First-principles data

α-GaN, Mg–Ca defect pair (Mg_Ga–Ca_Ga), charge 0, spin 1, about C1 symmetry, nucleus: N with 3 Ga at 1.95 to 1.99 Å and 1 Ca at 2.27 Å, 3.85 Å from the atom with the most spin by DD-PBE0 on HSE06 geometries → isotropic ¹⁴N hyperfine coupling a 11.9 MHz, axial ¹⁴N hyperfine coupling b (A∥ = a + 2b) 16.4 MHz, quadrupole coupling eQVzz/h of ¹⁴N 3.43 MHz, net spin on the atom (in its Voronoi cell) 0.690 electrons
wurtzite AlN, N–B defect pair (N_i–B_Al), charge 0, spin 1/2, about Cs symmetry, nucleus: N with 1 B at 1.64 Å and 3 Al at 1.91 to 1.95 Å, 2.59 Å from the atom with the most spin, mean of 2 alike by PBEsol on HSE06 geometries → isotropic ¹⁴N hyperfine coupling a 6.52 MHz, axial ¹⁴N hyperfine coupling b (A∥ = a + 2b) 1.49 MHz, quadrupole coupling eQVzz/h of ¹⁴N 1.38 MHz, net spin on the atom (in its Voronoi cell) 0.028 electrons
h-BN, N–Al defect pair (N_B–Al_B), at the measured lattice, charge -1, spin 1/2, about C1 symmetry, nucleus: N with 3 N at 1.42 to 1.48 Å, part of the defect, 4.41 Å from the atom with the most spin by r2SCAN on HSE06 geometries (remark: this charge is never the stable one; a lower, rearranged state exists; in a test radical the isotropic part was over 25% off the all-electron value) → isotropic ¹⁴N hyperfine coupling a 1.61 MHz, axial ¹⁴N hyperfine coupling b (A∥ = a + 2b) 0.07 MHz
beta-Si3N4, Mg–Al defect pair (Mg_Si–Al_Si), charge 0, spin 1/2, about C1 symmetry, nucleus: N with 2 Si at 1.65 to 1.66 Å and 1 Mg at 1.91 Å, 3.11 Å from the atom with the most spin by DD-PBE0 on HSE06 geometries → isotropic ¹⁴N hyperfine coupling a 1.81 MHz, axial ¹⁴N hyperfine coupling b (A∥ = a + 2b) 1.91 MHz, quadrupole coupling eQVzz/h of ¹⁴N 1.31 MHz, net spin on the atom (in its Voronoi cell) 0.035 electrons